Computed values

PtPdNi2 in Cm, neutral Pt vacancy, 36-atom cell; PBEsol (remark: doubtful: it relaxed to a cell whose proportions differ from the given one's by over 8%); electronic DOS in a window of about ±0.4 eV centered on the Fermi energy 1.523 states/eV per atom; spin polarization near the Fermi level -53.79 %; total spin magnetic moment of the cell 18.43 μB; maximum site-projected spin moment 0.855 μB
TaCu3 in P4/mmm; r2SCAN+rVV10; electronic DOS in a window of about ±0.4 eV centered on the Fermi energy 0.562 states/eV per atom
Sc4AgZn2In in R-3m, Zn-site Al (AlZn), 1 in every 8 substituted; HSE06; electronic DOS in a window of about ±0.4 eV centered on the Fermi energy 0.529 states/eV per atom
Ti3Ta2NbRu6 in P4mm, Ta-site Mo (MoTa) (site 2 of 2), 1 in every 4 substituted; r²SCAN; electronic DOS in a window of about ±0.4 eV centered on the Fermi energy 0.762 states/eV per atom